DFT results

compound, system, functional, remark, transition level above the valence band top at -2% biaxial strain in the (001) plane in the most favourable orientation (0/-1) [eV]
diamond cubic Si, "Vac_Si-Bi_Si, energetically preferred configuration in each charge state", hybrid DFT (HSE06), the spin is unsure; it may have changed its form, 0.872